Computed values

## NbNiSi in F-43m, #216, under 6 GPa
revPBE results
near-Fermi-level density of states (DOS, window half-width ≈ 0.2 eV): 0.938 states/eV per atom
average Fermi velocity: 3.131 10⁵ m/s

## PtPd2NiSi4 in Pm, #6, +1.5% (001) biaxial strain, out-of-plane dimension fixed
GGA-PBEsol results
near-Fermi-level density of states (DOS, window half-width ≈ 0.2 eV): 0.294 states/eV per atom
E(ε) − E(0): 7.522 meV per atom
half-trace of the in-plane stress tensor (compression negative): 5.587 GPa